{"formula": "C substituting for Si at the (111) twin boundary in MnP-type NiSi", "case": "substituting for Si 1.6 Å from the boundary plane, one solute atom per 1.14 nm²", "xc": "DFT (r2SCAN)", "remark": "not checked against measurements", "E_seg vs. substitutional solute in bulk NiSi (E_seg < 0: segregation favored) [eV]": 0.13}